Compound; System; Method; Result
α-alumina; P_O defect, uncharged, spin magnetic moment 1 μ_B; PBEsol; "distance between P and its 2 nearest Al neighbours 2.11 Å; stretching force constant between phosphorus and each of its 2 nearest aluminum atoms 18.3 eV/Å²; P–Al distance (3rd to 4th nearest Al atoms) 2.23 Å; P–Al bond-stretching force constant k (3rd–4th closest Al atoms) 9.8 eV/Å²"
aluminum antimonide (AlSb); P_Sb defect, charge-neutral; r2SCAN; "distance between P and its 4 nearest Al neighbours 2.45 Å; stretching force constant between phosphorus and each of its 4 nearest aluminum atoms 4.5 eV/Å²"